Calculated properties

Task: estimate the r2SCAN+rVV10 result for amorphous silicon magnesium oxynitride (Si$_{0.54}$Mg$_{0.46}$O$_{0.802}$N$_{0.492}$) (remark: a learned potential made the glass).
Answer: harmonic heat capacity (100 K) 0.244 J/(g K), harmonic heat capacity (150 K) 0.420 J/(g K), harmonic heat capacity (200 K) 0.569 J/(g K), harmonic heat capacity (250 K) 0.690 J/(g K), harmonic heat capacity (300 K) 0.787 J/(g K) and harmonic heat capacity (400 K) 0.926 J/(g K)